Computed values

Formula & Symmetry & System & Method & Remark & Result \\
\hline
quartz (SiO₂) & No. 154 & complex formed by substitutional Ga on the Si site and substitutional Zr on the Si site, charge state 0, total spin 1/2, approximate point group C1 & DD-PBE0 on HSE06 geometries & HSE06, which gave the structure, may spread the hole too far & total gallium spin population -0.01 electrons; total oxygen spin population 1.01 electrons; total silicon spin population 0.00 electrons; total zirconium spin population -0.01 electrons \\
wurtzite GaN & No. 186 & complex formed by substitutional In on the Ga site and a Ga monovacancy, -1 charge state, spin-1, near-Cs symmetry & PBEsol on HSE06 geometries & - & total gallium spin population 0.01 electrons; total indium spin population 0.00 electrons; total nitrogen spin population 1.99 electrons \\
zinc blende GaP & - & substitutional W on the Ga site, S = 1 center with charge +1, pseudo-T_d symmetry & DD-PBE0 on HSE06 geometries & - & total gallium spin population 0.34 electrons; total phosphorus spin population 0.27 electrons; total tungsten spin population 1.39 electrons \\
bixbyite In2O3 & Ia-3 & Ga on In's site next to interstitial O, charge +1, spin 1/2, on the In site with 6 O at a mean 2.19 Å, about C1 symmetry & DD-PBE0 on HSE06 geometries & - & total gallium spin population -0.01 electrons; total indium spin population 0.00 electrons; total oxygen spin population 1.00 electrons \\
rock salt MgO & - & complex formed by substitutional Ga on the Mg site and substitutional Li on the Mg site, -1 charge state, S = 1/2, near-C2v symmetry & DD-PBE0 on HSE06 geometries & this charge is never the stable one & total gallium spin population 0.41 electrons; total lithium spin population 0.00 electrons; total magnesium spin population 0.08 electrons; total oxygen spin population 0.51 electrons \\
tetragonal rutile SnO₂ & - & complex formed by substitutional Ga on the Sn site and substitutional Zn on the Sn site, charge state -2, total spin 1/2, point group approx. Cs & PBEsol on HSE06 geometries & - & total gallium spin population -0.01 electrons; total oxygen spin population 1.03 electrons; total tin spin population -0.02 electrons; total zinc spin population 0.00 electrons \\
rutile TiO₂ & No. 136 & complex formed by substitutional Ga on the Ti site and interstitial H, charge state -1, total spin 1/2, approximate point group C1 & PBEsol on HSE06 geometries & - & total gallium spin population 0.00 electrons; total hydrogen spin population 0.00 electrons; total oxygen spin population 0.03 electrons; total titanium spin population 0.97 electrons \\
beta-Ga₂O₃ & No. 12 & substitutional Mo on the Ga site, +1 charge state, total spin 1, Ga site with 6 bonds to O averaging 2.00 Å, approximate point group C1 & hybrid DFT (HSE06) & - & total gallium spin population 0.05 electrons; total molybdenum spin population 1.62 electrons; total oxygen spin population 0.32 electrons \\
ZrHfO₄ & No. 7 & complex formed by substitutional Ga on the Hf site and substitutional W on the Hf site, ferroelectric orthorhombic phase with alternating (001) planes of Hf and Zr, q = -2, S = 3/2, near-C1 symmetry & DD-PBE0 on HSE06 geometries & - & total gallium spin population 0.01 electrons; total hafnium spin population 0.03 electrons; total oxygen spin population 0.63 electrons; total tungsten spin population 2.18 electrons; total zirconium spin population 0.15 electrons \\